Simulation summary

- Y7Mg2Co2 (Imm2): r2SCAN (remark: With all its spins parallel, the crystal lies 33 meV per spin above this order in r2SCAN, which is far more than in the model. So its spins don't follow the model, and none of these values can be relied on) Curie–Weiss temperature 327 K
- CsCd4Sb3 (P4/mmm): r2SCAN+rVV10 mean atomic volume 32 Å3/atom
- La2YTe3 (Immm): r2SCAN+rVV10 average QTAIM charge of La 1.45 e, average QTAIM charge of Y 1.69 e, average QTAIM charge of Te -1.53 e
- Ca2Pt4ZnSb3 (P-4m2): r2SCAN mean atomic volume 22 Å3/atom
- Ho5S7 (C2/m): r2SCAN plasma frequency ωp 2.23 eV, rms band velocity at the Fermi level 6.23 ×10⁵ m/s, electrical resistivity times electron MFP 63.1 ×10⁻¹⁶ Ω m², lowest plasma frequency ωp 0.97 eV, Drude plasma energy (maximum over directions) 3.39 eV, ρλ product along the best axis 28.1 ×10⁻¹⁶ Ω m²
- BaRuRhP2 (I-4m2): r2SCAN absorption cross section per unit volume of a small sphere in water from 400 to 700 nm 16 μm²/μm³, absorption cross section per unit volume of a small sphere in water from 700 to 1350 nm 5.9 μm²/μm³
- Rb2Tm2ZrS6 (C2/m): r2SCAN+rVV10 enthalpy of formation -2.1 eV atom⁻¹
- potassium lead chloride (P2_1/c): r2SCAN + spin-orbit coupling valence-band spin splitting Δv 0.00 meV, VB spin-splitting coefficient α 0.00 eV Å, spin-orbit-induced spin splitting in the conduction band 0.00 meV, CB spin-splitting coefficient α 0.00 eV Å